Simulation summary

Crystal	Space group	Theory	Result	lab value
LuIr₂	Fd3̄m, #227	r2SCAN	density 17.88 g/cm³; energy above competing phases 22 meV/atom; cohesive energy 7.07 eV/atom; states at Fermi level 0.55 per eV per atom	-
cotunnite-type strontium hydride	Pnma, #62	r2SCAN+rVV10	energy of formation -0.69 eV per atom	formation enthalpy -180.3 kJ/mol (298 K)
BaPtGe	P2₁3, #198	r2SCAN, from the optical spectrum	plasma energy of the free electrons 2.42 eV	-
L12 LaSn3	Pm-3m	r2SCAN	density 7.43 g/cm³; energy above competing phases 3 meV/atom; cohesive energy 3.99 eV/atom; states at Fermi level 0.71 per eV per atom	-